Calculated properties

HSE06 on r2SCAN geometries run on low-density amorphous InGaZnO4 (5.24 g/cm³), O atom (neighbours Ga at 1.83 Å (which has 4 O), Zn at 2.02 Å (4 O), In at 2.08 Å (5 O); 2.63 Å from the defect) at interstitial H (charge -1; as H on metal; nearest metals Ga at 1.5 Å, Ga at 2.8 Å, Zn at 3.0 Å, Ga at 3.1 Å and Zn at 3.7 Å) (remark: such values missed their lab check; a learned potential made the glass; usually not the lowest form at this charge) finished: quadrupole coupling C_Q of ¹⁷O = 4.20 MHz, field-gradient asymmetry η = 0.73